BeZnSi2As4 (No. 121) (temperature: 300, mass of: Si, mass: 72.6) was studied in Boltzmann equation in the hybrid HSE06, with Si's mass set to 72.6, where its off-diagonal share of the phonon thermal conductivity at room temperature in an HSE06 BTE calculation with the mass of one atomic species changed equals 0.25 %, its relative contribution of four-phonon processes to the scattering of heat-carrying modes at room temperature, from the HSE06 Boltzmann transport equation with the atomic mass of one element modified equals 7.2 %, its Λ50% of κL accumulation (300 K, BTE, HSE06, one element's mass changed) equals 396.3 nm, its κL along a at room temperature (HSE06 BTE, one element's mass changed) equals 38.06 W/m-K, its BTE-calculated LTC along the b axis at room temperature using the HSE06 hybrid functional with one element assigned a different mass equals 38.06 W/m-K and its κ_lat,c (300 K, BTE, HSE06, mass substitution on one element) equals 30.24 W/m-K.
Within Boltzmann equation in the hybrid HSE06, with Mg's mass set to 200.6, MgHg4Te5 (No. 82) (temperature: 300, mass of: Mg, mass: 200.6) is found to have an off-diagonal share of the phonon thermal conductivity at room temperature in an HSE06 BTE calculation with the mass of one atomic species changed of 6.78 %, a relative contribution of four-phonon processes to the scattering of heat-carrying modes at room temperature, from the HSE06 Boltzmann transport equation with the atomic mass of one element modified of 37.7 %, a Λ50% of κL accumulation (300 K, BTE, HSE06, one element's mass changed) of 86.4 nm, a κL along a at room temperature (HSE06 BTE, one element's mass changed) of 1.37 W/m-K, a BTE-calculated LTC along the b axis at room temperature using the HSE06 hybrid functional with one element assigned a different mass of 1.37 W/m-K and a κ_lat,c (300 K, BTE, HSE06, mass substitution on one element) of 1.30 W/m-K.
zinc blende GeSi (No. 216) (temperature: 300, mass of: Si, mass: 72.6) was studied in Boltzmann equation in the hybrid HSE06, with Si's mass set to 72.6, where its off-diagonal share of the phonon thermal conductivity at room temperature in an HSE06 BTE calculation with the mass of one atomic species changed equals 1.00 %, its relative contribution of four-phonon processes to the scattering of heat-carrying modes at room temperature, from the HSE06 Boltzmann transport equation with the atomic mass of one element modified equals 7.0 %, its Λ50% of κL accumulation (300 K, BTE, HSE06, one element's mass changed) equals 367.1 nm, its κL along a at room temperature (HSE06 BTE, one element's mass changed) equals 82.70 W/m-K, its BTE-calculated LTC along the b axis at room temperature using the HSE06 hybrid functional with one element assigned a different mass equals 82.70 W/m-K and its κ_lat,c (300 K, BTE, HSE06, mass substitution on one element) equals 82.70 W/m-K.
AgZn2GaSe4 (I-42m) (temperature: 300, grain: 20, mass of: Ag, mass: 63.5) was studied in Boltzmann equation in the hybrid HSE06, with Ag's mass set to 63.5, where its off-diagonal share of the phonon thermal conductivity at room temperature in an HSE06 BTE calculation with the mass of one atomic species changed equals 3.00 %, its relative contribution of four-phonon processes to the scattering of heat-carrying modes at room temperature, from the HSE06 Boltzmann transport equation with the atomic mass of one element modified equals 19.0 %, its Λ50% of κL accumulation (300 K, BTE, HSE06, one element's mass changed) equals 92.1 nm, its κL along a at room temperature (HSE06 BTE, one element's mass changed) equals 4.80 W/m-K, its BTE-calculated LTC along the b axis at room temperature using the HSE06 hybrid functional with one element assigned a different mass equals 4.80 W/m-K and its κ_lat,c (300 K, BTE, HSE06, mass substitution on one element) equals 4.70 W/m-K.